Simulation summary

Task: estimate the PBEsol + SOC result for Ta2MoRh (Fm-3m, No. 225).
Answer: superconducting gap Δ 0.98 meV, relative spread of SC gap values 61 %, λ_L 52 nm, superconducting coherence length 50 nm, electronic specific heat coefficient γ including electron-phonon enhancement 15 mJ/(K² mol of formula units) and N(E_F) for both spins 0.88 per eV per atom

Task: estimate the DFT-r2SCAN result for LiYSeS (R3m, No. 160).
Answer: rms thermal displacement of S atoms parallel to c at 298 K 0.096 Å and 298 K rms displacement ⟨u_⊥c²⟩^(1/2) of sulfur atoms 0.095 Å

Task: estimate the HSE06 + SOC result for valence-band holes in AgAlSiS4 (I-4, No. 82).
Answer: 300 K Seebeck coefficient when doped to 1e+18 carriers per cubic centimeter 710 μV K⁻¹, 300 K Seebeck coefficient when doped to 1e+19 carriers per cubic centimeter 513 μV K⁻¹, 300 K Seebeck coefficient when doped to 1e+20 carriers per cubic centimeter 319 μV K⁻¹ and 300 K Seebeck coefficient when doped to 1e+21 carriers per cubic centimeter 148 μV K⁻¹

Task: estimate the HSE06 + SOC result for electrons in ZnZr(SO4)3 (R3c).
Answer: 600 K Seebeck coefficient when doped to 1e+18 carriers per cubic centimeter -752 μV K⁻¹, 600 K Seebeck coefficient when doped to 1e+19 carriers per cubic centimeter -553 μV K⁻¹, 600 K Seebeck coefficient when doped to 1e+20 carriers per cubic centimeter -354 μV K⁻¹ and 600 K Seebeck coefficient when doped to 1e+21 carriers per cubic centimeter -152 μV K⁻¹

Q: What does PBEsol + SOC give for HfZr2N3 (P-3m1, No. 164)?
A: The ħω_p,a is 8.4 eV and the c-axis plasma frequency is 8.1 eV.

Q: What does r2SCAN + SOC give for electron carriers in AgAsO3 (C2/m, No. 12) (remark: The undoped crystal's own electrons and holes change the coefficient by 10 μV/K or more up to 10¹⁸ per cm³ at 900 K, and the second set's often at heavier doping and lower temperature too. Those values hang on the gap, and on giving electrons and holes the same relaxation time. r2SCAN usually makes a gap too narrow. HSE06 gives these bands a gap of 1.97 eV)?
A: The 600 K Seebeck coefficient when doped to 1e+18 carriers per cubic centimeter is -427 μV K⁻¹, the 600 K Seebeck coefficient when doped to 1e+19 carriers per cubic centimeter is -235 μV K⁻¹ and the 600 K Seebeck coefficient when doped to 1e+20 carriers per cubic centimeter is -84 μV K⁻¹.

Q: What does DFT-r2SCAN give for Y2Cr2C3 (C2/m, No. 12)?
A: The C rms displacement from equilibrium along a, ⟨u_a²⟩^(1/2), at 298 K is 0.088 Å, the √⟨u_b²⟩ of C at 298 K is 0.073 Å and the rms thermal displacement of C atoms parallel to c at 298 K is 0.074 Å.

Q: What does DFT-r2SCAN give for luberoite (Pt5Se4) (at T = 300 K) (remark: metallic, and in good metals electrons carry most of the heat; the lattice part leaves out scattering by electrons, so may be too high)?
A: The electronic contribution to the thermal conductivity (WF law, PBEsol, 300 K) is 33 W/(m K), the single-grain lattice thermal conductivity κ_l (a axis, 100 nm grain) is 6.1 W/(m K), the intragranular κ_lat along the b axis (grain size 100 nm) is 7.1 W/(m K) and the intragranular κ_lat along the c axis (grain size 100 nm) is 2.2 W/(m K).

Task: estimate the r2SCAN+rVV10 result for CuZnMnSnSe4 (I-4, No. 82) (remark: may be too low, without LO-TO splitting).
Answer: largest phonon frequency in the Brillouin zone 228 1/cm

Task: estimate the r2SCAN+rVV10 and r2SCAN result for In2AlAsSe3 (Cm, No. 8).
Answer: Fröhlich α (electrons) 0.442, electron polaron binding energy 9.9 meV, electron polaron effective mass 0.15 m₀, hole Fröhlich coupling constant 1.24, E_b (hole polaron) 29 meV and hole-polaron mass m_pol 1.3 m₀

Q: What does HSE06 + SOC give for electron carriers in Al7BN8 (Cm, No. 8)?
A: The maximum power factor divided by relaxation time at 900 K with a Seebeck coefficient magnitude of at least 100 μV/K is 16 ×10¹⁰ W/(m K² s).

Q: What does DFT-r2SCAN give for YAl7N8 (Cm) (at 300 K)?
A: The κ_L,a is 40 W/(m K), the b-direction phonon thermal conductivity k_ph is 43 W/(m K) and the c-axis lattice thermal conductivity is 41 W/(m K).

Task: estimate the r2SCAN+rVV10 result for Rb2Pt3S4 (Fmmm, No. 69).
Answer: largest phonon frequency in the Brillouin zone 393 1/cm, first moment of the normalized phonon density of states 175 1/cm, Θ_D from the first moment of the phonon DOS 335 K, largest phonon band gap 66 1/cm, ZPE 32.5 meV per atom and constant-volume specific heat capacity at 298 K 0.234 J/g·K

Task: estimate the r2SCAN+U result for MoSiP3O11 (R-3c, No. 167).
Answer: average on-site force constant of Mo 390 N/m, average on-site force constant of Si 778 N/m, average on-site force constant of P 1041 N/m and average on-site force constant of O 406 N/m

Q: What does HSE06 + SOC give for electron carriers in NaI·2H2O (P-1, No. 2)?
A: The 300 K Seebeck coefficient when doped to 1e+18 carriers per cubic centimeter is -372 μV K⁻¹, the 300 K Seebeck coefficient when doped to 1e+19 carriers per cubic centimeter is -184 μV K⁻¹ and the 300 K Seebeck coefficient when doped to 1e+20 carriers per cubic centimeter is -54 μV K⁻¹.

Task: estimate the r2SCAN + SOC result for electrons in SrPO3F (P21/c).
Answer: highest power factor normalised by the relaxation time at 300 K 2.9 ×10¹⁰ W/(m K² s), highest power factor normalised by the relaxation time at 600 K 8.2 ×10¹⁰ W/(m K² s) and highest power factor normalised by the relaxation time at 900 K 15 ×10¹⁰ W/(m K² s)

Q: What does HSE06 + SOC give for electron carriers in CaIr2B2 (Fddd, No. 70)?
A: The 300 K Seebeck coefficient when doped to 1e+18 carriers per cubic centimeter is 6 μV K⁻¹, the 300 K Seebeck coefficient when doped to 1e+19 carriers per cubic centimeter is 6 μV K⁻¹, the 300 K Seebeck coefficient when doped to 1e+20 carriers per cubic centimeter is 5 μV K⁻¹ and the 300 K Seebeck coefficient when doped to 1e+21 carriers per cubic centimeter is 1 μV K⁻¹.

Q: What does HSE06 + SOC give for electron carriers in BaSiO3 (barium metasilicate) (C2/c, No. 15)?
A: The 600 K Seebeck coefficient when doped to 1e+18 carriers per cubic centimeter is -486 μV K⁻¹, the 600 K Seebeck coefficient when doped to 1e+19 carriers per cubic centimeter is -290 μV K⁻¹ and the 600 K Seebeck coefficient when doped to 1e+20 carriers per cubic centimeter is -119 μV K⁻¹.

Task: estimate the r2SCAN + SOC result for electron carriers in Sr2SnSbP (P2_1/m, No. 11) (remark: The undoped crystal's own electrons and holes change the coefficient by 10 μV/K or more up to 10¹⁸ per cm³ at 900 K, and the second set's often at heavier doping and lower temperature too. Those values hang on the gap, and on giving electrons and holes the same relaxation time. r2SCAN usually makes a gap too narrow. HSE06 gives these bands a gap of 0.83 eV).
Answer: 900 K Seebeck coefficient when doped to 1e+18 carriers per cubic centimeter -343 μV K⁻¹, 900 K Seebeck coefficient when doped to 1e+19 carriers per cubic centimeter -314 μV K⁻¹, 900 K Seebeck coefficient when doped to 1e+20 carriers per cubic centimeter -169 μV K⁻¹ and 900 K Seebeck coefficient when doped to 1e+21 carriers per cubic centimeter -100 μV K⁻¹

Task: estimate the DFT-r2SCAN result for Ag2Ga2GeO6 (C2/m) (at 600 K).
Answer: median heat-carrier MFP 27 nm, median v_g of heat-carrying phonons 3.9 km/s and median phonon scattering time for heat-carrying modes 7.5 ps

Q: What does DFT-r2SCAN give for BaCu3InS4 (Ama2, No. 40)?
A: The highest polar longitudinal optical phonon frequency is 344 1/cm.

Q: What does r2SCAN+rVV10 give for ReNCl4 (rhenium nitride tetrachloride) (I4, No. 79)?
A: The F_vib including zero-point energy at 50 K is 46 meV per atom, the F_vib including zero-point energy at 100 K is 42 meV per atom, the F_vib including zero-point energy at 200 K is 24 meV per atom, the F_vib including zero-point energy at 298 K is -3 meV per atom, the F_vib including zero-point energy at 600 K is -128 meV per atom and the F_vib including zero-point energy at 1000 K is -349 meV per atom.

Task: estimate the DFT-r2SCAN result for BaPt2P3 (P2_1/c, No. 14) (at T = 600 K).
Answer: median heat-carrier MFP 7.4 nm, median v_g of heat-carrying phonons 1.8 km/s and median phonon scattering time for heat-carrying modes 4.5 ps

Q: What does r2SCAN + SOC give for Ag2GaAlO4 (I-4, No. 82) (remark: The undoped crystal's own electrons and holes change the coefficient by 10 μV/K or more up to 10¹⁸ per cm³ at 600 K and up to 10¹⁹ at 900 K, and the second set's often at heavier doping and lower temperature too. Those values, of which some even have their sign reversed, hang on the gap, and on giving electrons and holes the same relaxation time. r2SCAN usually makes a gap too narrow. HSE06 gives these bands a gap of 1.95 eV)?
A: The σ_a/τ (undoped, 600 K) is 0.0073 ×10¹⁸ per Ω m s, the σ_a/τ (undoped, 900 K) is 0.17 ×10¹⁸ per Ω m s, the ratio of c-axis electrical conductivity to relaxation time at 600 K without doping is 0.0065 ×10¹⁸ per Ω m s and the ratio of c-axis electrical conductivity to relaxation time at 900 K without doping is 0.15 ×10¹⁸ per Ω m s.